Crystal	Symmetry	Method	Remark	Magnetic moment [μB per atom]
BaNbF₆	C2/m	DFT-r2SCAN	the magnetic order is undecided	0.1
dipotassium trimolybdate	C2/c	r2SCAN0	-	0.0
Sr₃PI₃	I4₁32	DFT-HSE06	-	0.0
Ti₇Sn₁₆TeO₄₈	Cmmm	HSEsol	-	0.0
Cd2TeSe	I-42d	DFT-HSE06	-	0.0
LaTa₄O₁₂	Im3̄m	DFT-r2SCAN	the magnetic order is undecided	0.1
La₅Bi₃O₁₂	P2₁2₁2₁	r2SCAN+U	-	0.0
K₂LiV₅O₁₄·5H₂O	P1̄	DFT-r2SCAN	-	0.0
Li₂Au	Fm3̄m	DFT-r2SCAN	-	0.0
niobium monoselenide	P4̄3m	DFT-r2SCAN	-	0.0
Cs₂MgI₄	I4/mmm	r2SCAN+rVV10	-	0.0
Sc₃Mg₆ReAg₈Sn₉	Imm2	DFT-r2SCAN	-	0.0
K7CuTa8O24	P4mm	r2SCAN+U	-	0.0
Cr3Ti2WO16	P21/m	r2SCAN+rVV10	-	0.0
NaTa12Nb4W5Te2	P4/mmm	DFT-r2SCAN	-	0.0
Y5Pd2Cu2	I4/mmm	DFT-r2SCAN	the magnetic order is undecided	0.1